First-principles data

1. a-GaZnO (Ga:Zn = 1:2), Ga atom (bonded to 4 O; 3.00 Å from the defect) at interstitial H (charge -1; as a hydroxyl; nearest metals Zn at 2.4 Å, Ga at 2.5 Å, Zn at 2.5 Å, Zn at 2.5 Å and Ga at 3.0 Å): r2SCAN (remark: such values missed their lab check; a learned potential made the glass; metals trap two of the electrons, and in HSE06 such forms are almost never as stable as charge +1; the sign means little, as η is near 1) NQCC C_Q for Ga-71 10.2 MHz, electric field gradient asymmetry parameter 0.93